an O vacancy with added NH near the interface of amorphous SiO2 on amorphous InGaZnO4, 5.6 Å into the amorphous SiO2 from interface 1 by HSE06 (remark: one site in one model; this method missed its lab check) → A_iso(14N) of the atom with the highest spin population, q = +1 26.6 MHz